Computed values

* Bi₆CoO₁₆S₂ [C2]: r2SCAN+U calculated energy gap of the non-polar reference 1.93 eV
* orthorhombic BeSiN₂ [Pna2₁]: r²SCAN calculated energy gap of the non-polar reference 3.96 eV